DFT results

Calculations on the (110) CoRu₃WSi₅ surface (P4mm) (film 4.1 angstroms in thickness) with r2SCAN meta-GGA yield a surface energy of 1.54 J/m2.
Calculations on NiLa₂ (C2/m) with TM yield a calculated E_g of 0.00 eV.
Calculations on a nanosheet of Ga₂TeS (P-3m1) (4 monolayers) with r²SCAN+D3(BJ) yield a cleavage energy E_cl of 0.26 J/m2.
Calculations on Zn₄MnMgSe₆ (P-6) with r2SCAN meta-GGA yield a magnetic moment of 0.42 μB per atom.
With r2SCAN meta-GGA, we obtain for the (010) TlMgCsTe₂ surface (C2/m) (film 7.0 angstroms in thickness) (remark: doubtful: it includes the strain energy of another functional's geometry) a surface energy of 0.27 J/m2.
Calculations on Cd2HgZnS4 (P1) with HSE06 hybrid DFT yield a calculated maximum bandgap in the neighbourhood of the Fermi energy of 1.717 eV and a calculated HOMO-LUMO gap of 1.717 eV.
With r²SCAN+rVV10, we obtain for the (100) Ni₂Zr₂Sc surface (P4/mbm) (film 14.5 angstroms in thickness) a surface energy of 2.02 J/m2.
With r²SCAN+D3(BJ), we obtain for Sb4SSeTe4 (Cm) a unit-cell edge length a of 20.11 Å, a b of 4.175 Å, a lattice constant c of 7.233 Å, a ρ of 6.109 g/cm^3, an average nearest-neighbor distance of 2.876 Å and a β (conventional cell) of 97.05 deg.
With DFT (PBEsol), we obtain for the (110) Al₂Rh₃W surface (P4/mmm) (film 12.1 angstroms in thickness) a WF of 4.77 eV.
With MACE-MPA-0 (machine-learned potential), we obtain for Sr2CuS2O (Immm) a V/N of 20.7 A^3/atom.
Calculations on AlRh₆V (P4/mmm) with r2SCAN meta-GGA yield a unit-cell edge length a of 5.358 Å and a lattice constant c of 3.771 Å.
Calculations on the (100) Cu₃Ba₂O₅ surface (Cmmm) (film 4.0 angstroms in thickness) with DFT (PBEsol) yield a surface energy of 0.78 J/m2.
With HSE06 hybrid DFT, we obtain for AlGa₄BN₄Sb₂ (Cm) a calculated E_g of 0.00 eV.
Calculations on the (101) Cr₈Mo surface (I4/mmm) (film 8.1 angstroms in thickness) with DFT-LDA (remark: doubtful: it includes the strain energy of another functional's geometry) yield a surface energy of 3.91 J/m2.
With PBEsol+SOC, we obtain for the (11-20) GaCuMn surface (P-6m2) (film 6.1 angstroms in thickness) a DOS within ~0.2 eV of E_F of 0.665 states/eV per atom, a largest single-site spin moment (m_max) of 3.301 Bohr magnetons and a largest orbital moment magnitude on any atom of 0.010 Bohr magnetons.
Calculations on BaIrGa2 (R-3m) with HISS yield a DOS within ~0.2 eV of E_F of 0.497 states/eV per atom and an average band velocity magnitude at E_F of 6.112 10⁵ m/s.
With BLYP, we obtain for the (100) ThCr2Si2-type Co₂SrSi₂ surface (film 5.8 angstroms in thickness) a DOS within ~0.2 eV of E_F of 0.615 states/eV per atom.
Calculations on a neutral In interstitial in Y3Pt2AgIn3 (P31m) (27-atom cell) with r2SCAN meta-GGA yield a DOS within ~0.4 eV of E_F of 0.390 states/eV per atom.
Calculations on SnKH (P2₁/m) with HLE16 yield a m_h* (harmonic average over directions) of 0.931 m0.
Calculations on the (10-11) Cu₂Ir₃ surface (R-3m) (film 4.6 angstroms in thickness) with r2SCAN meta-GGA yield a film thickness (nucleus to nucleus) of 4.103 Å.
With DFT (PBEsol), we obtain for Cd2SnSe4 (Fmm2) a m_h* (harmonic average over directions) of 0.249 m0.
With v2-sregTM, we obtain for Cd substituting for Mg in Mg2In9Ga (P4/mmm) (1 in 4) a DOS within ~0.4 eV of E_F of 0.424 states/eV per atom.
With SG4, we obtain for the (100) Ir₂MoTi₃ surface (Cmmm) (film 4.4 angstroms in thickness) (remark: doubtful: it includes the strain energy of another functional's geometry) a surface energy of 2.62 J/m2.
With DFT (PBEsol), we obtain for CuY₂Ca (P4/mmm) a DOS within ~0.2 eV of E_F of 1.292 states/eV per atom, an average band velocity magnitude at E_F of 2.233 10⁵ m/s, a G_VRH of 19.80 GPa, a polycrystalline Young's modulus (Hill) of 51.13 GPa, an elastic stiffness coefficient c11 of 76.98 GPa and an elastic stiffness coefficient c12 of 22.16 GPa.